{"formula": "clean Pd(111)", "case": "surface Pd atom (bonded to 9 Pd, and to F of the adsorbate; level with the adsorbate-free surface's top heavy atom; one of 3 alike) beside the adsorbed product of the step WF6 → WF5* + F*, coverage = 0.95/nm2", "xc": "PBEsol ΔSCF on r2SCAN+rVV10 geometries", "remark": "its lab check passed, but had no case like this; the product may have lower forms", "core-level Pd 3d5/2 binding energy (from the Fermi level, calibrated to one measured line) [eV]": 334.80, "core-level Pd 3d5/2 binding-energy shift (relative to the substrate's own line) [eV]": -0.29}